DFT results

When tetragonal La$_2$NHTe (I$\bar{4}$m2, no. 119) is calculated with HSE06, the calculated energy band gap is 1.47 eV.
We ran r2SCAN on tetragonal Hf$_2$PdZn (P4/mmm, no. 123) and found that its CIELAB lightness L* is 80, its CIE a* is -1, its CIELAB b* is 9 and its CIELAB chroma C* is 9.
When orthorhombic Ba$_3$InAlSi$_2$ (Imm2, no. 44) is calculated with r2SCAN, the number of 5p electrons per barium atom in filled states is 6.0, the E$_F$-referenced center of mass of the occupied Ba 5p partial DOS is -13.96 eV, the number of 5s electrons per indium atom in filled states is 1.2, the E$_F$-referenced center of mass of the occupied In 5s partial DOS is -5.87 eV, the number of 5p electrons per indium atom in filled states is 2.6 and the E$_F$-referenced center of mass of the occupied In 5p partial DOS is -2.42 eV.
We ran HSE06 on orthorhombic NaLa$_2$PaN$_4$ (Fmm2, no. 42) and found that its calculated smallest direct band-gap energy E$_g$,dir is 1.38 eV, its bandgap calculated with spin–orbit coupling (SOC) is 1.06 eV and its calculated SOC-corrected minimum direct gap is 1.18 eV.
When tetragonal Ti$_5$MoZn$_2$ (I4/mmm, no. 139) is calculated with r2SCAN, the average imaginary part of the interband relative permittivity (800–2500 nm) is 36.
We ran r2SCAN on orthorhombic BaCuGe$_2$ (Cmcm, no. 63) and found that its closest Cu–Ge contact distance is 2.48 Å and its closest Ba–Ge contact distance is 3.36 Å.
When orthorhombic Ba$_2$PdGa$_5$ (Cmcm, no. 63) is calculated with r2SCAN, the closest Pd–Ga contact distance is 2.59 Å, the smallest gallium–gallium separation d$_{min}$ is 2.60 Å and the closest Ba–Ga contact distance is 3.32 Å.
We ran r2SCAN on cubic Ba$_2$IrO$_6$ (Fm$\bar{3}$m, no. 225) and found that its modulus of the Ir atomic spin moment with SO coupling is 0.25 Bohr magnetons and its total spin magnetic moment with spin-orbit coupling is 0.67 μB per formula unit.